{"compound": "FeCo", "space_group": "#166", "system": "on the lattice of IrCo", "method": "DFT-PBEsol", "magnetic moment per atom [μ_B/atom]": 2.2, "expt.": "unstrained FeCo (Pm-3m): saturation moment per atom = 2.42 μB (ordered alloy)"}